{"formula": "Mo(110) (clean surface)", "case": "surface Mo atom (bonded to H and 10 Mo, and to 2 C of the adsorbate; 0.1 Å above the adsorbate-free surface's top heavy atom) beside reacted GaEt3 (split into C4H10Ga (on Mo) and C2H5 (on Mo)), surface concentration Γ = 0.89 nm⁻²", "xc": "r2SCAN on r2SCAN+rVV10 geometries", "remark": "other products may be lower", "Bader effective charge of molybdenum in the ground state [e]": 0.26, "net Bader charge of the core-ionized molybdenum atom, core-hole charge included [e]": -0.19}